DFT results

According to r2SCAN+U, Mn<sub>3</sub>SiO<sub>8</sub> in Pmc2<sub>1</sub> has a max. atomic moment of 2.59 Bohr magnetons, a μ<sub>0M</sub> of 0.00 T and an energy by which FM order is favored over the best competing order of -19 meV per magnetic atom.
At the r2SCAN level, Ga<sub>2</sub>IrO<sub>5</sub> in C2/c shows a max. atomic moment of 0.42 Bohr magnetons, a μ<sub>0M</sub> of 0.00 T and an energy by which FM order is favored over the best competing order of -37 meV per magnetic atom.